Q: What does r²SCAN+rVV10//rev-vdW-DF2 give for Co(CO)3(NO)(ads) → Co(CO)3(ads) + NO(ads) on CoSi2(111) (Si termination, Cl precoverage 8.1 nm⁻²) (1.12 nm² cell) (remark: the same calculation in rev-vdW-DF2 missed its lab check on clean surfaces' barriers; the surface itself rearranges; the clean surface's value is doubtful; only an estimate, as no saddle converged)?
A: The ETS(covered) − ETS(clean), both relative to the gas phase is 2.05 eV.

Task: estimate the RPBE//rev-vdW-DF2 result for the reaction Rh(Me-amd)(CO)2* → Rh(CO)2* + Me-amd* on Rh(111) precovered with 23.5 B per nm² (1.57 nm² cell, Me-amd: N,N'-dimethylacetamidinate) (remark: the layer has a lower arrangement that the search missed; the surface itself rearranges; the search may have missed a lower arrangement of the layer; DFT didn't follow the whole path; it binds differently on the clean surface; the top lies below the separated reactants or products).
Answer: ETS(covered) − ETS(clean), both relative to the gas phase 0.60 eV

Q: What does RPBE//rev-vdW-DF2 give for the reaction CH3CH(CH3)OH* → CH3CH(CH3)O* + H* on Ru(0001) precovered with 2.0 CH2CHCHCH2 per nm² (1.02 nm² cell)?
A: The ETS(covered) − ETS(clean), both relative to the gas phase is 0.13 eV.

Q: What does rev-vdW-DF2 give for the dissociation of adsorbed SiH3Cl into adsorbed SiH2Cl and adsorbed H on the Si-terminated (011) surface of IrSi (b < a < c setting) precovered with 10.2 F per nm² (1.57 nm² cell) (remark: this method missed its lab check on clean surfaces' barriers; the layer has a lower arrangement that the search missed; the saddle has no imaginary mode on a rigid slab; the surface itself rearranges; counts from the reactant's rearranged layer; the top may be too high, as its layer is in a higher form than the reactant's; the search may have missed a lower arrangement of the layer; may include a further rebuilding of the surface; DFT didn't follow the whole path; the clean surface's value is doubtful)?
A: The ETS(covered) − ETS(clean), both relative to the gas phase is 0.16 eV.

Q: What does RPBE//rev-vdW-DF2 give for the reaction MoCl5* → MoCl4* + Cl* on Mo(321) precovered with 16.2 B per nm² (1.11 nm² cell) (remark: the search may have missed a lower arrangement of the layer; the clean surface was searched harder than the layer; the clean surface's value is doubtful)?
A: The ETS(covered) − ETS(clean), both relative to the gas phase is 2.88 eV.

Q: What does RPBE//rev-vdW-DF2 give for the reaction SiH3Cl* → SiH3* + Cl* on Co/Si-terminated CoSi(100) precovered with 8.5 Cl per nm² (1.17 nm² cell) (remark: the saddle has no imaginary mode on a rigid slab; the layer rearranges into a higher form than its reference, and a lower one may exist; it binds differently on the clean surface)?
A: The ETS(covered) − ETS(clean), both relative to the gas phase is 5.18 eV.

Q: What does optB88-vdW//rev-vdW-DF2 give for the reaction of adsorbed CH3CH2OH with adsorbed Cl to give adsorbed CH3CH2O and adsorbed HCl on Ir(111) pre-covered with 7.8 Cl atoms per nm² (1.03 nm² cell) (remark: the same calculation in rev-vdW-DF2 missed its lab check on clean surfaces' barriers; the barrier may be too high, as the path starts above the reactants' lowest state; the layer rearranges into a higher form than its reference, and a lower one may exist; the search may have missed a lower arrangement of the layer; it binds differently on the clean surface)?
A: The ETS(covered) − ETS(clean), both relative to the gas phase is 1.03 eV.

Task: estimate the r²SCAN+rVV10//rev-vdW-DF2 result for the reaction Ta((CH3)3CN)* → Ta* + (CH3)3CN* on Al-terminated Al3Ta(110) precovered with 17.2 Al per nm² (1.4 nm² cell) (remark: the same calculation in rev-vdW-DF2 missed its lab check on clean surfaces' barriers; the barrier may be far too high, as the path may not begin at the reactant's lowest pose; the surface itself rearranges; a lower path, on which other bonds change too, may exist; the clean surface was searched harder than the layer; only an estimate, as no saddle converged).
Answer: ETS(covered) − ETS(clean), both relative to the gas phase 1.31 eV

Q: What does rev-vdW-DF2 give for the reaction WO2Cl2* + Si* → WO2Cl* + SiCl* on Si-terminated tetragonal WSi2(112) precovered with 12.9 O per nm² (1.24 nm² cell) (remark: this method missed its lab check on clean surfaces' barriers; the barrier may be far too high, as the path may not begin at the reactant's lowest pose; the surface itself rearranges; the layer rearranges into a higher form than its reference, and a lower one may exist; may include a further rebuilding of the surface; only an estimate, as no saddle converged; it binds differently on the clean surface)?
A: The ETS(covered) − ETS(clean), both relative to the gas phase is 5.64 eV.

Q: What does rev-vdW-DF2 give for the reaction Ni(Me-amd)2* → Ni(CH3NC(CH3)NCH2)(Me-amd)* + H* on Al/Ni-terminated NiAl(110) precovered with 2.4 Me-amd per nm² (1.64 nm² cell, Me-amd: N,N'-dimethylacetamidinate) (remark: this method missed its lab check on clean surfaces' barriers; it binds differently on the clean surface)?
A: The ETS(covered) − ETS(clean), both relative to the gas phase is 1.74 eV.

Q: What does rev-vdW-DF2 give for the cleavage of adsorbed SiCl4 to adsorbed SiCl3 plus adsorbed Cl on Ru/Si-terminated CsCl-type RuSi(110) precovered to 16.5 Ru per nm² (0.97 nm² cell) (remark: this method missed its lab check on clean surfaces' barriers; the program warned about an electronic state; the saddle is mainly another motion than the bond's breaking; it binds differently on the clean surface; DFT didn't follow the whole path; the clean surface's value is doubtful; further bonds break past the saddle)?
A: The ETS(covered) − ETS(clean), both relative to the gas phase is -0.84 eV.

Q: What does RPBE//rev-vdW-DF2 give for the reaction Co(tmeda)* → Co(CH3N(CH2)CH2CH2N(CH3)CH3)* + H* on Al/Co-terminated CoAl(110) precovered with 5.5 AlCl per nm² (0.91 nm² cell, tmeda: tetramethylethylenediamine) (remark: it binds differently on the clean surface)?
A: The ETS(covered) − ETS(clean), both relative to the gas phase is 1.45 eV.

Task: estimate the optB88-vdW//rev-vdW-DF2 result for the reaction SiHCl3* → SiCl3* + H* on Si-terminated PtSi(011) (axes b < a < c) precovered with 3.8 CH2CHCH2 per nm² (1.58 nm² cell) (remark: the same calculation in rev-vdW-DF2 missed its lab check on clean surfaces' barriers; the barrier may be too high, as the path starts above the reactants' lowest state; it binds differently on the clean surface).
Answer: ETS(covered) − ETS(clean), both relative to the gas phase 0.41 eV

Q: What does optB88-vdW//rev-vdW-DF2 give for dissociation of adsorbed MoOCl4 into MoCl4* and O* on Si-terminated MoSi2(112) (tetragonal phase) bearing 3.2 N(CH3)2 per nm² (1.24 nm² cell) (remark: the same calculation in rev-vdW-DF2 missed its lab check on clean surfaces' barriers; only an estimate, as no saddle converged; the clean surface's value is doubtful; the top lies below the separated reactants or products)?
A: The ETS(covered) − ETS(clean), both relative to the gas phase is 0.00 eV.

Q: What does optB88-vdW//rev-vdW-DF2 give for the reaction Al(CH3)3* → Al(CH3)2* + CH3* on Al-terminated θ-CuAl2(001) precovered with 3.8 (Cp) per nm² (1.83 nm² cell) (remark: the same calculation in rev-vdW-DF2 missed its lab check on clean surfaces' barriers; the barrier may be far too high, as the path may not begin at the reactant's lowest pose; the surface itself rearranges; the layer rearranges into a higher form than its reference, and a lower one may exist; the search may have missed a lower arrangement of the layer; it binds differently on the clean surface; the clean surface's cell may differ in width)?
A: The ETS(covered) − ETS(clean), both relative to the gas phase is 1.48 eV.

Task: estimate the rev-vdW-DF2 result for the reaction AlH3(N(CH3)3)* → AlH3* + N(CH3)3* on Al/Ir-terminated IrAl(110) precovered with 6.8 Cl per nm² (1.02 nm² cell) (remark: this method missed its lab check on clean surfaces' barriers).
Answer: ETS(covered) − ETS(clean), both relative to the gas phase 0.42 eV